First-principles data

compound, space group, method, shear modulus G [GPa], Young modulus [GPa]
CaAlTiN3, Cc, DFT (PBEsol), 61, 161
orthorhombic HfMgO8Sb2, Cmmm, r2SCAN meta-GGA, 103, 260